reaction Mo(PhEt)2* → Mo(cyclo[C(CHCH3)CHCHCHCHCH])(PhEt)* + H* on Mo(110) precovered with 4.6 NH per nm², 1.75 nm² cell, PhEt: ethylbenzene by RPBE//rev-vdW-DF2 (remark: any barrier to entering the layer is left out) → apparent activation energy relative to the gas-phase reactant 1.63 eV
surface reaction BH2OC(CF3)(CHC(CF3)(O))(ads) → hfac(ads) + BH2(ads) on Ir(211), hfac: hexafluoroacetylacetonate by rev-vdW-DF2 (remark: this method missed its lab check; a lower path, on which other bonds change too, may exist; the barrier may be far too high, as the path may not begin at the reactant's lowest pose; further bonds break past the saddle) → apparent activation energy relative to the gas-phase reactant -1.94 eV
reaction chd* → cyclo[CH2CHCHCHCHCH]* + H* on Ru(0001) precovered with 1.9 (EtCp) per nm², 1.59 nm² cell, chd: 1,3-cyclohexadiene by rev-vdW-DF2 (remark: this method missed its lab check on clean surfaces' barriers; any barrier to entering the layer is left out) → apparent activation energy relative to the gas-phase reactant -1.88 eV
SiH4* → SiH3* + H* on O-precovered, Si-terminated tetragonal MoSi2(112) (7.3 O/nm²), lateral cell area: 1.24 nm² by r2SCAN+rVV10//rev-vdW-DF2 (remark: the same calculation in rev-vdW-DF2 missed its lab check on clean surfaces' barriers; the layer has a lower arrangement that the search missed; the surface itself rearranges; counts from the reactant's rearranged layer; may include a further rebuilding of the surface) → apparent activation energy relative to the gas-phase reactant 0.49 eV
reaction RhCp(CO)2* → Rh(cyclo[CCHCHCHCH])(CO)2* + H* on Rh(111) precovered with 1.3 (Cp) per nm², lateral cell area: 1.57 nm² by optB88-vdW//rev-vdW-DF2 (remark: the same calculation in rev-vdW-DF2 missed its lab check on clean surfaces' barriers; the barrier may be too high, as the path starts above the reactants' lowest state) → apparent activation energy relative to the gas-phase reactant -2.42 eV